At the r2SCAN ΔSCF on r2SCAN+rVV10 geometries level, a C atom (bonded to 3 H and N; one of 8 alike) of intact adsorbed Sn(NMe2)4 on amorphous InGaZnO4 with 6.9 OH per nm² (coverage 0.86 per nm²) (remark: not checked against measurements; one small patch, and a learned potential made the glass; the surface is metastable, as it has a lower form; at best metastable, as a reacted form is lower) shows a ΔBE(C 1s) relative to C bound to 3 H and N in TDMASn vapor of -0.41 eV, an initial-state component of the C 1s chemical shift with respect to C with one N and 3 H neighbours in tetrakis(dimethylamido)tin(IV) vapour of 0.83 eV and a final-state (screening) part of the C 1s shift (relative to C bonded to 3 H and N in gaseous Sn(NMe2)4) of -1.24 eV.
At the r2SCAN ΔSCF on r2SCAN+rVV10 geometries level, a C atom (in a molecule with no bond to the surface; bonded to 2 O and C) of intact adsorbed tBuCOOH on OH-terminated α-cristobalite SiO$_2$(101) bearing 4.9 single Si–OH groups per square nanometer (adsorbed at a surface density of 0.61 × 10¹⁴ per cm²) (remark: not checked against measurements) shows a core-level C 1s binding-energy shift (relative to C bonded to 2 O and C in gaseous tBuCOOH) of 0.14 eV, an initial-state part of the C 1s shift (relative to C bonded to 2 O and C in gaseous tBuCOOH) of 1.03 eV and a final-state (screening) part of the C 1s shift (relative to C bonded to 2 O and C in gaseous tBuCOOH) of -0.89 eV.
According to HSE06 ΔSCF on r2SCAN+rVV10 geometries, a C atom (in C2H6AlO3; bonded to 3 H and O) of the adsorbed product of the step O-AlMe2* + O3 → O-AlMe(OOOMe)* (earlier: AlMe3 monomer binds at O-H and loses Me as CH4) on hydroxylated α-Al2O3(0001), with 15.3 bridging OH per nm² (coverage 0.73 per nm²) (remark: not checked against measurements; the product may have lower forms) has a ΔBE(C 1s) vs. C bonded to 3 H and Al in AlMe3(g) of 1.29 eV.
At the PBEsol ΔSCF on r2SCAN+rVV10 geometries level, a C atom (in C12H10Mo; bonded to H and 2 C, and to Ru of the surface) of reacted Mo(C6H6)2 (split into C12H10Mo (on Ru) and 2 × H (on Ru)) on pristine Ru(0001) (adsorbed at a surface density of 0.99 × 10¹⁴ per cm²) (remark: not checked against measurements; other products may be lower) shows a core-level C 1s binding-energy shift (relative to C bonded to H, 2 C and Mo in gaseous Mo(C6H6)2, after adding the adsorbate-free surface's work function) of -0.46 eV.
At the PBEsol ΔSCF on r2SCAN+rVV10 geometries level, a C atom (in C3H9Si; bonded to 3 H and Si; one of 3 alike) of the adsorbed product of the step O-H* + SiMe3(NMe2) → O-SiMe3* + HNMe2 on surface-hydroxylated m-ZrO$_2$($\bar{1}$11) (4.5 OH_br/nm²) (adsorbed at a surface density of 0.75 × 10¹⁴ per cm²) (remark: not checked against measurements; the product may have lower forms) shows an E$_B$(C 1s) − E$_B$(C 1s of C bonded to 3 H and one Si in SiMe3(NMe2) gas) of -0.85 eV.
At the PBEsol ΔSCF on r2SCAN geometries level, interstitial Mo (Mo$_\text{i}$) in 4H-carborundum (P6$_3$mc) (4H polytype, charge 0, atom: C with 4 Si at 1.87 to 2.02 Å and 1 Mo at 2.31 Å, 2.3 Å from the defect) (remark: such values missed their lab check) shows a C 1s BE shift referenced to the same crystallographic site in the pristine host of 0.39 eV and a C 1s binding energy minus its site-averaged value in the defect-free lattice of 0.41 eV.
At the HSE06 ΔSCF on r2SCAN+rVV10 geometries level, a C atom (in C2H6HfO2; bonded to 3 H and O; C-O 1.40 Å) of the adsorbed product of the step O-H* + O-Hf(OMe)3* → (O)2Hf(OMe)2* + MeOH (earlier: Hf(OMe)4 monomer binds at O-H and loses OMe as MeOH) on hydroxylated ($\bar{1}$11) face of monoclinic-phase HfO$_2$ bearing 2.3 terminal and 2.3 bridging OH groups per square nanometer (adsorbed at a surface density of 0.76 × 10¹⁴ per cm²) (remark: not checked against measurements; the product may have lower forms) shows an E$_b$(C 1s) − E$_b$(1s of C bonded to 3 H and O in gaseous Hf(OMe)4) of -0.16 eV.
At the PBEsol ΔSCF on r2SCAN+rVV10 geometries level, a C atom (bonded to 2 H, C and S) of intact adsorbed BuSH on bare RuAl (110) substrate (adsorbed at a surface density of 1.00 × 10¹⁴ per cm²) (remark: not checked against measurements; at best metastable, as a reacted form is lower) shows a core-level C 1s binding-energy shift (relative to C bonded to 2 H, C and S in gaseous BuSH, after adding the adsorbate-free surface's work function) of -1.53 eV.
According to PBEsol ΔSCF on r2SCAN+rVV10 geometries, a C atom (bonded to 3 H and S) of intact adsorbed MeSH on pristine Ir(111) (adsorbed at a surface density of 0.98 × 10¹⁴ per cm²) (remark: not checked against measurements) has a core-level C 1s binding-energy shift (relative to C bonded to 3 H and S in gaseous MeSH, after adding the adsorbate-free surface's work function) of -1.22 eV.
At the PBEsol ΔSCF on r2SCAN geometries level, C incorporated on the O sublattice paired with N incorporated on the O sublattice (C$_\text{O}$–N$_\text{O}$) in hafnium zirconate (Pc) (polar orthorhombic phase, Hf and Zr in alternate (001) planes, charge +3, on the O site with 2 Hf at 2.04 to 2.13 Å and 1 Zr at 2.17 Å and the O site with 2 Hf at 2.13 to 2.25 Å and 2 Zr at 2.13 to 2.26 Å, atom: C with 1 N at 1.31 Å, 1 O at 1.38 Å, 2 Hf at 2.32 to 2.57 Å and 1 Zr at 2.50 Å, part of the defect) (remark: such values missed their lab check) shows a ΔE$_B$(C 1s) relative to C_O (q = -2) of 7.05 eV.
At the PBEsol ΔSCF on r2SCAN+rVV10 geometries level, a C atom (in C3H9Si; bonded to 3 H and Si; one of 3 alike) of the adsorbed product of the step SiMe3(NMe2) → SiMe3* + NMe2* on bare MgO (100) substrate (adsorbed at a surface density of 0.71 × 10¹⁴ per cm²) (remark: not checked against measurements; the product may have lower forms) shows an E$_B$(C 1s) − E$_B$(C 1s of C bonded to 3 H and one Si in SiMe3(NMe2) gas) of -1.29 eV.
According to r2SCAN ΔSCF on r2SCAN+rVV10 geometries, a C atom (in C5H7O2; bonded to 3 H and C; one of 2 alike) of reacted acetylacetone (enol) (split into C5H7O2 (on N and Si) and H (on N)) on clean β-Si$_3$N$_4$(0001) slab (adsorbed at a surface density of 0.67 × 10¹⁴ per cm²) (remark: not checked against measurements; the surface is metastable, as it has a lower form; other products may be lower) has a C 1s core-level shift with respect to C bound to 3 H and one C in gas-phase acetylacetone, 1.49 Å from its non-hydrogen neighbour of -1.13 eV, an initial-state part of the C 1s shift (relative to C bonded to 3 H and C in gaseous Hacac, 1.49 Å from its heavy neighbour) of 0.10 eV and a final-state (screening) part of the C 1s shift (relative to C bonded to 3 H and C in gaseous Hacac, 1.49 Å from its heavy neighbour) of -1.23 eV.